Simulation summary

With DFT-PBEsol, we obtain for C3 Ge2 Si4 Sn1 (space group P3m1, no. 156) a cell parameter a of 3.119 angstrom, a cell parameter along the c axis of 17.15 angstrom and a crystal density of 4.739 g cm⁻³.

Calculations on Ga1 In1 N6 Sc4 (space group C2/m, no. 12) (-3% (001) biaxial strain) with PET-OMat-S+D3(BJ) (machine-learned potential) yield a total energy per atom referenced to zero strain of 25.68 meV atom⁻¹ and an average in-plane normal stress (+ tensile, − compressive) of -13.28 GPa.

With PET-MAD-S 1.6 (machine-learned potential), we obtain for ordered In0.5Ga0.5N (space group Ima2, no. 46) a heat of formation of -0.33 eV per atom.

Calculations on Ge1 Pb1 (space group F-43m, no. 216) with DFT (LDA) yield a mean atomic volume of 30.6 A^3/atom.

With MACE-MPA-0 (machine-learned potential), we obtain for Fe3 Ga1 Ge1 Mn3 (space group P4mm, no. 99) (+1.5% (001) biaxial strain) a mean atomic volume of 12.5 A^3/atom.

Calculations on Ag1 Er1 Ni4 (space group F-43m, no. 216) with DFT-r2SCAN (remark: doubtful) yield a magnetic moment of 0.73 μ_B/atom.

With DFT-PBE, we obtain for Mn2InB2 (space group Cmmm) a density of states within about 0.2 eV of the Fermi energy of 0.687 states/eV per atom.

Calculations on Bi1 Cl6 Cs2 Hg1 (space group P4/mmm, no. 123) with MACE-MPA-0 (machine-learned potential) (remark: without LO-TO splitting) yield a highest Γ-point phonon frequency of 219 cm⁻¹.